compound & symmetry & experiment & method & remark & net magnetization [μB/atom] \\
\hline
Li4Fe3CrO8 & C2/m & - & r²SCAN+U & - & 0.00 \\
monoclinic cobalt vanadium chloride CoVCl$_6$ & C2 & - & r²SCAN+U & - & 0.00 \\
orthorhombic zirconium bismuth antimonide ZrBiSb & Pnma & - & r2SCAN meta-GGA & - & 0.00 \\
Pb5O2F6 & P1 & - & GGA-PBE & - & 0.00 \\
monoclinic CaCsSbSe$_4$ & P2$_1$ & - & r²SCAN+rVV10 & - & 0.00 \\
C15 NaPt2 & Fd-3m & - & r2SCAN meta-GGA & - & 0.00 \\
cubic titanium palladium antimonide Ti$_6$PdSb & Fm$\bar{3}$m & - & r2SCAN meta-GGA & - & 0.00 \\
RbMn$_2$O$_3$(OH) & P$\bar{1}$, no. 2 & - & r²SCAN+U+rVV10 & - & 0.00 \\
orthorhombic barium iron oxide Ba$_2$Fe$_2$O$_5$ & Pmna & - & r²SCAN+rVV10 & - & 0.00 \\
tetragonal barium silver fluoride BaAg$_2$F$_8$ & I422 & - & r2SCAN meta-GGA & - & 0.00 \\
monoclinic lanthanum copper selenide LaCuSe$_2$ & P2$_1$/c & - & r²SCAN+rVV10 & - & 0.00 \\
rhombohedral rubidium lead bromide Rb$_4$PbBr$_6$ & R$\bar{3}$c & - & r²SCAN+rVV10 & - & 0.00 \\
monoclinic bismuth tungsten selenide BiWSe$_3$ & P2$_1$ & - & GGA-PBE & - & 0.00 \\
Ti3Nb3Sn2 & R32 & - & GGA-PBE & - & 0.05 \\
rhombohedral LiPSZr & R3m & - & r2SCAN meta-GGA & - & 0.00 \\
C15 HfFe2 & Fd-3m & saturation moment per atom = 0.973 μB (MgCu2 type) & GGA-PBE & - & 1.07 \\
monoclinic sodium nickel fluoride Na$_2$NiF$_4$ & P2$_1$/c & - & r2SCAN meta-GGA & - & 0.00 \\
cubic intermetallic K$_2$Pt & Fm$\bar{3}$m & - & r²SCAN+rVV10 & - & 0.00 \\
orthorhombic cerium iridium germanide CeIrGe & Pnma & - & r2SCAN meta-GGA & the magnetic order is undecided & 0.00 \\
orthorhombic cesium manganese sulfide Cs$_2$MnS$_4$ & Iba2 & - & r2SCAN meta-GGA & - & 0.00 \\
trigonal AlInO$_6$Te & P312 & - & r2SCAN meta-GGA & - & 0.00 \\
cubic lithium scandium indium chloride LiScIn$_2$Cl$_6$ & Fm$\bar{3}$m & - & r²SCAN+rVV10 & - & 0.00 \\
rhombohedral indium niobium oxide InNbO$_3$ & R3m & - & r2SCAN meta-GGA & - & 0.00 \\
famatinite-type Cu$_3$SbSe$_4$ & - & - & HSE06 hybrid DFT & - & 0.00 \\